First-principles data

Compound & Space group & System & Method & Remark & Result \\
\hline
BiCuOTe & #129 & (100)-plane biaxial strain: +2%, cell clamped out of plane & r2SCAN meta-GGA & - & mean distance to the closest neighbouring atom 2.510 Å; shortest Te–neighbor distance in the first coordination shell 2.663 Å; longest Te–X distance (X = first-shell neighbor) 2.677 Å \\
InAgSi2O6 & I-42m & - & r2SCAN meta-GGA & doubtful & orientationally averaged effective hole mass (harmonic average) 1.328 m0 \\
Ni2RuMo & #47 & - & MACE-MPA-0 (machine-learned potential) & - & shear modulus (VRH average) 99.34 GPa; Young's modulus (Voigt–Reuss–Hill average) 263.7 GPa; highest zone-center phonon frequency of the computed cell 214.8 cm⁻¹; ν_VRH 0.327; longitudinal sound speed in the polycrystalline material 6.189 km/s; polycrystalline shear wave velocity 3.135 km/s \\
GaIn2P3 & #119 & under biaxial strain of -3% in the (110) plane & DFT (PBEsol) & - & lattice parameter a 4.049 Å; unit-cell parameter c 16.74 Å; density ρ 4.755 g/cc; mean distance to the closest neighbouring atom 2.437 Å; shortest Ga–neighbor distance in the first coordination shell 2.374 Å; longest Ga–X distance (X = first-shell neighbor) 2.374 Å \\